FeV2Se4 (C2/m)
functional: DFT-r2SCAN
largest atomic magnetic moment: 3.50 μ_B
net magnetization: 0.00 T
abs((N_↑ − N_↓)/(N_↑ + N_↓)) at E_F: 0.0 %